DFT results

LaMoO5 (P-1, triclinic) by r²SCAN -> magnetic moment 0.00 μB/atom
Ag2Au10Cu21Pd3 (Pmmm, orthorhombic) by r²SCAN -> crystal density 12.84 g cm⁻³, formation energy ΔE_cp relative to the most competing phases 22 meV atom⁻¹, crystal binding energy relative to isolated atoms 3.78 eV atom⁻¹, N(E_F) 0.25 per eV per atom
BaO8Sr3Ti2 (Amm2, orthorhombic) by HSE -> magnetic moment 0.00 μB/atom
BrCu (Pnma, orthorhombic) by HSE06+D3 -> computed band gap 2.37 eV; vs measured: BrCu (γ, F-43m): band gap = 3.08 eV (0 K, direct)